formula, symmetry, case, functional, energy relative to the unstrained structure [meV per atom], mean in-plane stress σ∥ (positive = tensile) [GPa]
HgCdSTe, Pmm2, biaxially strained by -0.8% in the (001) plane, GAM, 0.692, -0.321